Simulation summary

* inverse Heusler CoFe$_{2}$Si [#216], (001) biaxial strain, ε = +1.5%: PBEsol (remark: without LO-TO splitting) highest-frequency Γ mode without LO–TO splitting 338 cm^-1
* Be$_{3}$CdSTe$_{3}$ [#160]: PET-MAD-S 1.6 (machine-learned potential) (remark: without LO-TO splitting) highest-frequency Γ mode without LO–TO splitting 484 cm^-1
* HfCd$_{2}$O$_{4}$ [#12], (001) biaxial strain, ε = +1.5%: PET-MAD-S 1.6 (machine-learned potential) (remark: without LO-TO splitting) highest-frequency Γ mode without LO–TO splitting 684 cm^-1
* AlAg$_{2}$Sr$_{2}$ [#71]: MACE-MPA-0 (machine-learned potential) (remark: without LO-TO splitting) highest-frequency Γ mode without LO–TO splitting 203 cm^-1
* TaNbN [P4/nmm]: r2SCAN (remark: without LO-TO splitting) highest-frequency Γ mode without LO–TO splitting 568 cm^-1
* AlGeP [P3m1]: PBEsol (remark: without LO-TO splitting) highest-frequency Γ mode without LO–TO splitting 433 cm^-1
* AuAs [#63]: PET-OMAD-S (machine-learned potential) (remark: without LO-TO splitting) highest-frequency Γ mode without LO–TO splitting 187 cm^-1
* AlAuPd$_{2}$ [#123]: r2SCAN (remark: without LO-TO splitting) highest-frequency Γ mode without LO–TO splitting 325 cm^-1
* alpha-oxygen, at 4.5 gigapascals: PBEsol+D3(BJ) (remark: without LO-TO splitting) highest-frequency Γ mode without LO–TO splitting 1612 cm^-1
* calcium stannate (CaSnO$_{3}$) [#63]: PBEsol (remark: without LO-TO splitting) highest-frequency Γ mode without LO–TO splitting 668 cm^-1
* AlTa [#65]: r2SCAN (remark: without LO-TO splitting) highest-frequency Γ mode without LO–TO splitting 312 cm^-1
* Sr$_{3}$SSe$_{2}$ [#164], at 1 gigapascals: r2SCAN (remark: without LO-TO splitting) highest-frequency Γ mode without LO–TO splitting 241 cm^-1